DFT results

(110)-oriented Co$_{3}$Zn surface (space group P4/mmm), 8.9 Å film by DFT-HSE06 => calculated band gap 0.00 eV
ordered Ge$_{0.6875}$Si$_{0.3125}$ (space group Cm), P$_{\mathrm{Ge}}$ (site 8 of 11), 1 in 33 by PET-MAD-S 1.6 (machine-learned potential) => substitutional energy 0.33 eV
InGa$_{2}$P$_{3}$ (space group Pm), Se$_{\mathrm{P}}$ (site 6 of 6), 1 in 12 by MACE-MPA-0 (machine-learned potential) => substitutional energy -0.22 eV
TaW3S6Se2 (space group P-6m2) by r2SCAN+D3(BJ) => mass density 7.925 g cm⁻³, mean distance to the closest neighbouring atom 2.451 Å, average distance from Ta to its 6 nearest neighbors 2.547 Å
Ag5RhCo6Al4 (space group Fmm2) by DFT-r2SCAN (remark: doubtful: it relaxed to a cell whose proportions differ from the given one's by over 8%) => DOS within ~0.4 eV of E$_{F}$ 0.524 states/eV per atom, spin polarisation near the Fermi level -33.44 %, maximum local spin moment 1.982 Bohr magnetons
Ta$_{2}$PdSe$_{6}$ (space group C2/m), S$_{\mathrm{Se}}$ (site 2 of 3), 1 in 18 by r2SCAN+rVV10 => DOS within ~0.4 eV of E$_{F}$ 0.150 states/eV per atom
Ti2MoGa2 (space group P4/mbm), Ge substituting for Ga, 1 in 12 by DFT-PBEsol => substitutional energy -0.84 eV
Ti3Sn (space group Pm-3n), Sb substituting for Sn, 1 in 8 by DFT-r2SCAN => unit-cell edge length a 5.224 Å, average of the 12 shortest interatomic distances from the doping site 2.896 Å, ΔV$_{atom}$/V$_{atom}$ -0.181 %